formula; space group; case; method; strain-induced change in total energy [meV atom⁻¹]; ⟨σ∥⟩ (tension positive) [GPa]
rhombohedral Bi2Se3; R-3m, #166; +3% biaxial strain in the (0001) plane, other dimensions held; PBE+D3(BJ); 16.26; 2.909